Simulation summary

[r2SCAN] Co3In2O8 (cobalt indium oxide) (space group C2/m, no. 12), (31-1) slab, terminated by 2 O over Co: Δz of surface O (positive away from the slab center) = 0.02 Å
[r2SCAN] wurtzite ZnSe (space group P63mc), (11-20) surface, ending in ZnSe over ZnSe: Δz of surface Zn (positive away from the slab center) = -0.49 Å, Δz of surface Se (positive away from the slab center) = 0.14 Å